Calculated properties

| crystal | symmetry | theory | remark | result |
|---|---|---|---|---|
| isolated Pb atom in bulk Cu at a temperature of 400 °C | - | LDA | - | solute–vacancy binding energy 0.652 eV; exchange barrier 0.209 eV; lattice relaxation volume of the solute 13.6 Å3; log10 of the solute diffusion coefficient in cm²/s -13.73 |
| La2LuMg | #225 | r2SCAN | - | formation energy from the elements 0.00 eV per atom |
| anion-first Al3InAs4-on-Al3GaAs2Sb2 heterojunction at a strain of +1% | - | LDA | positive if it keeps its carrier in the second material | VB offset 0.384 eV; conduction-band discontinuity ΔE_C 0.189 eV |
| half-Heusler LiMgSb | - | r2SCAN | - | cell volume per atom 24.3 Å3/atom |